Simulation summary

According to PBE, NaLi2N3O6 (space group Imm2) has a mean distance from Li to its 7 nearest neighbours of 2.355 Å.
At the PBEsol level, Li4ScNbN4 (space group P2/m) shows a mean distance from Li to its 7 nearest neighbours of 2.148 Å.